Computed values

crystal  theory  remark  log₁₀(k_−1/s⁻¹), reverse step, per site with θ = 1 for each reacting adsorbate, T = 300 °C
*Mo(HF)NF → *MoNF + *HF on β-Mo₂N(001) (Mo/N-terminated)  harmonic transition-state theory on RPBE//rev-vdW-DF2  a lower minimum than the products' lies just after the saddle; no saddle, as the path falls straight to the products  9.2
SiH₃CH₃* dissociation into CH₃* and SiH₃* on Ru(0001)  harmonic transition-state theory on RPBE//rev-vdW-DF2  it probably has a faster way to split; only an estimate, as no saddle converged; a reactant or product has no intact minimum  6.3